Simulation summary

- TaNi₆Cu₅ in P2/m, #10, (001)-oriented surface, 18.4 Å film: r²SCAN+rVV10 surface energy γ 2.17 J/m^2
- TiIn₇As₅Sb₃ in Cm, #8, middle pair: HSE06 hybrid DFT calculated widest gap in the density of states around E_F 0.596 eV, calculated gap between the highest occupied and lowest unoccupied levels 0.596 eV, total spin moment per cell 2 μ_B, maximum site-projected spin moment 0.912 μ_B